DFT results

DFT (PBEsol) predicts that the neutral oxygen self-interstitial in CsLiSO4 (P6_3) (28-atom cell, from the pure elements) (remark: doubtful: it includes the strain energy of another functional's geometry) has a defect formation enthalpy ΔHf of 1.74 eV.

rev-vdW-DF2 gives the neutral tellurium self-interstitial in 2H-MoTe2 (P6_3/mmc) (24-atom cell, Mo-rich) (remark: doubtful) a defect formation enthalpy ΔHf of 4.26 eV.

DFT (PBEsol) predicts that the neutral potassium self-interstitial in K4Br3Cl (Im-3m) (32-atom cell, from the pure elements) has a defect formation enthalpy ΔHf of 2.72 eV.

PET-OMAD-S+D3(BJ) (machine-learned potential) gives a neutral bismuth-on-antimony antisite in a sheet of SnBiSbTe4 (28-atom cell, from the pure elements) a defect formation enthalpy ΔHf of -0.28 eV.

DFT (PBEsol) predicts that neutral oxygen at an interstitial site in tetragonal CsAuCl3 perovskite (30-atom cell, from the pure elements) has a defect formation enthalpy ΔHf of 1.03 eV.

DFT (PBE) predicts that a neutral Sc interstitial in hexagonal Sc3In (P63/mmc) (24-atom cell, In-rich) has a defect formation enthalpy ΔHf of 3.23 eV.

revTPSS predicts that a neutral Cd interstitial in CdHgSTe (R3m) (28-atom cell, from the pure elements) (remark: doubtful: it includes the strain energy of another functional's geometry) has a defect formation enthalpy ΔHf of 0.70 eV.

r2SCAN meta-GGA gives a neutral Sn-on-Ge antisite (site 2 of 5) in SnGe5 (P3m1) (24-atom cell, Ge-rich) a defect formation enthalpy ΔHf of -0.11 eV.

PET-OMAD-S (machine-learned potential) predicts that a neutral silicon-on-tin antisite (next to 4 Ge) in Sn2Si3Ge5 (Cm) (30-atom cell, from the pure elements) has a defect formation enthalpy ΔHf of -0.24 eV.

r2SCAN+rVV10 predicts that a neutral platinum vacancy defect in PtTe (R-3m) (28-atom cell, Pt-rich) (remark: doubtful: it includes the strain energy of another functional's geometry) has a defect formation enthalpy ΔHf of 2.17 eV.

r2SCAN+rVV10 predicts that a neutral bismuth-on-antimony antisite (site 2 of 3) in BiSb3Se2Te4 (Cm) (30-atom cell, from the pure elements) (remark: doubtful: it includes the strain energy of another functional's geometry) has a defect formation enthalpy ΔHf of -0.32 eV.

r2SCAN+D3(BJ) predicts that a neutral nitrogen vacancy defect (next to 1 Ge) in MgGeN2 (P3m1) (36-atom cell, from the pure elements) (remark: doubtful: it includes the strain energy of another functional's geometry) has a defect formation enthalpy ΔHf of 2.31 eV.

DFT (PBE) predicts that a neutral cadmium vacancy defect in CdZn3S2Se2 (P3m1) (32-atom cell, from the pure elements) has a defect formation enthalpy ΔHf of 3.45 eV.

DFT (PBEsol) gives a neutral tellurium vacancy defect (next to 1 Cd and 3 Mn) in CdMnTe2 (Cm) (32-atom cell, from the pure elements) a defect formation enthalpy ΔHf of 3.13 eV.

DFT-LDA gives a neutral tellurium vacancy defect (site 2 of 6) in Mo2SeTe3 (P3m1) (36-atom cell, from the pure elements) (remark: doubtful: it includes the strain energy of another functional's geometry) a defect formation enthalpy ΔHf of 2.19 eV.

DFT (PBE) predicts that a neutral cadmium vacancy defect (site 3 of 4) in Cd4Zn2S3Se3 (P3m1) (36-atom cell, from the pure elements) (remark: doubtful: it includes the strain energy of another functional's geometry) has a defect formation enthalpy ΔHf of 2.38 eV.